Calculated properties

| compound | symmetry | system | theory | remark | maximum zone-center phonon frequency (no LO-TO splitting) [1/cm] |
|---|---|---|---|---|---|
| At6H3LaSc2 | #8 | - | rVV10 | without LO-TO splitting | 885 |
| ClHSTl2 | #99 | - | HSE06 | without LO-TO splitting | 2683 |
| CuNiRhZr | #47 | - | HSEsol | without LO-TO splitting | 247 |
| Ag2AlBaMg | #119 | - | PET-MAD-S 1.6 (machine-learned potential) | without LO-TO splitting | 225 |
| CsAgH2I4 | I422 | - | PET-MAD-S 1.6 (machine-learned potential) | without LO-TO splitting | 778 |
| Ba2Ca2GeO8Si | #6 | - | PBEsol | without LO-TO splitting | 899 |
| VW2 | #139 | +4.5% [001]/[110] shear strain | r2SCAN | without LO-TO splitting | 316 |
| Pt2S4Se2Sn | #156 | +1.5% [1-100] uniaxial strain | rVV10 | without LO-TO splitting | 308 |
| WZrS2Se2 | P3m1 | - | GFN1-xTB (tight binding) | doubtful: it relaxed to a cell whose proportions differ from the given one's by over 8%; without LO-TO splitting | 374 |
| HfTi2 | #191 | same cell size and shape as HfZr2 | HSE06 | without LO-TO splitting | 154 |
| BCl2KO3Zn2 | #155 | (0001) in-plane biaxial strain of -0.75% | SevenNet-l3i5 (machine-learned potential) | without LO-TO splitting | 1223 |
| B2LuRhRu2 | #65 | - | PET-OMat-S (machine-learned potential) | without LO-TO splitting | 625 |